First-principles data

Li2Cu(AsO4)(CO3) [P2_1/m]
functional: DFT (r2SCAN)
volume: 11.3 Å³/atom

Nb12Al3Sn [Pmmm]
functional: DFT (r2SCAN)
volume: 17.7 Å³/atom

PbGaF5 [C2/c]
functional: DFT (r2SCAN)
volume: 15.2 Å³/atom

Sc5In [Amm2]
functional: DFT (r2SCAN)
volume: 24.1 Å³/atom